According to a collision-limit estimate on ωB97M(2)//PBE0-D3(BJ), the gas-phase reaction InCl(NH2)2 → InCl(NH2) + NH2 (remark: not checked against measurements) has a log10 k$_∞$ (s⁻¹), upper bound, 200 °C of -14.7, a log10 k$_∞$ (s⁻¹), upper bound, 300 °C of -8.9 and a log10 k$_∞$ (s⁻¹), upper bound, 400 °C of -4.9.

At the a collision-limit estimate on CCSD(T)//PBE0-D3(BJ) level, the gas-phase reaction Ta(vinyl)F4 → TaF4 + vinyl (remark: not checked against measurements) shows a log10 k$_∞$ (s⁻¹), upper bound, 200 °C of -17.0, a log10 k$_∞$ (s⁻¹), upper bound, 300 °C of -10.7 and a log10 k$_∞$ (s⁻¹), upper bound, 400 °C of -6.3.

According to a collision-limit estimate on ωB97M(2)//PBE0-D3(BJ), the gas-phase reaction Bi(OiPr)3 → Bi(OiPr)2 + OiPr (remark: not checked against measurements) has a log10 k$_∞$ (s⁻¹), upper bound, 200 °C of -11.1, a log10 k$_∞$ (s⁻¹), upper bound, 300 °C of -5.6 and a log10 k$_∞$ (s⁻¹), upper bound, 400 °C of -1.6.

According to a collision-limit estimate on ωB97M(2)//PBE0-D3(BJ), the gas-phase reaction HfCp(OiPr)3 → HfCp(OiPr)2 + OiPr (remark: not checked against measurements) has a log10 k$_∞$ (s⁻¹), upper bound, 200 °C of -32.4, a log10 k$_∞$ (s⁻¹), upper bound, 300 °C of -23.1 and a log10 k$_∞$ (s⁻¹), upper bound, 400 °C of -16.6.

At the a collision-limit estimate on r2SCAN-D4//PBE0-D3(BJ) level, the gas-phase reaction InMe3(thf) → InMe3 + THF (thf: tetrahydrofuran) (remark: not checked against measurements) shows a log10 k$_∞$ (s⁻¹), upper bound, 200 °C of 11.9 and a log10 k$_∞$ (s⁻¹), upper bound, 300 °C of 13.0.

At the a collision-limit estimate on ωB97M(2)//PBE0-D3(BJ) level, the gas-phase reaction TaCl4(OMe) → TaCl3(OMe) + Cl (remark: not checked against measurements) shows a log10 k$_∞$ (s⁻¹), upper bound, 200 °C of -24.7, a log10 k$_∞$ (s⁻¹), upper bound, 300 °C of -17.4 and a log10 k$_∞$ (s⁻¹), upper bound, 400 °C of -12.2.

At the a collision-limit estimate on r2SCAN-D4//PBE0-D3(BJ) level, the gas-phase reaction SnMe3(SH) → SnMe3 + SH (remark: not checked against measurements) shows a log10 k$_∞$ (s⁻¹), upper bound, 200 °C of -17.4, a log10 k$_∞$ (s⁻¹), upper bound, 300 °C of -11.4 and a log10 k$_∞$ (s⁻¹), upper bound, 400 °C of -7.1.

According to a collision-limit estimate on CCSD(T)//PBE0-D3(BJ), the gas-phase reaction PtCl2 → PtCl + Cl (remark: not checked against measurements; spin-orbit coupling is treated only roughly; the program warned about an electronic state) has a log10 k$_∞$ (s⁻¹), upper bound, 200 °C of -20.7, a log10 k$_∞$ (s⁻¹), upper bound, 300 °C of -14.2 and a log10 k$_∞$ (s⁻¹), upper bound, 400 °C of -9.5.

At the a collision-limit estimate on PBE0-D3(BJ) level, the gas-phase reaction Hf(OMe)3(SMe) → Hf(OMe)3 + SMe (remark: not checked against measurements) shows a log10 k$_∞$ (s⁻¹), upper bound, 200 °C of -19.8, a log10 k$_∞$ (s⁻¹), upper bound, 300 °C of -12.7 and a log10 k$_∞$ (s⁻¹), upper bound, 400 °C of -7.8.

According to a collision-limit estimate on ωB97M(2)//PBE0-D3(BJ), the gas-phase reaction SnF4(NH3) → SnF4 + NH3 (remark: not checked against measurements) has a log10 k$_∞$ (s⁻¹), upper bound, 200 °C of 4.5, a log10 k$_∞$ (s⁻¹), upper bound, 300 °C of 6.6 and a log10 k$_∞$ (s⁻¹), upper bound, 400 °C of 8.1.

At the a collision-limit estimate on r2SCAN-D4//PBE0-D3(BJ) level, the gas-phase reaction SiH3(OPh) → SiH3 + OPh (remark: not checked against measurements) shows a log10 k$_∞$ (s⁻¹), upper bound, 200 °C of -20.7, a log10 k$_∞$ (s⁻¹), upper bound, 300 °C of -13.8 and a log10 k$_∞$ (s⁻¹), upper bound, 400 °C of -9.0.

At the a collision-limit estimate on PBE0-D3(BJ) level, the gas-phase reaction SnHMe3 → SnHMe2 + Me (remark: not checked against measurements) shows a log10 k$_∞$ (s⁻¹), upper bound, 200 °C of -12.7, a log10 k$_∞$ (s⁻¹), upper bound, 300 °C of -7.2 and a log10 k$_∞$ (s⁻¹), upper bound, 400 °C of -3.4.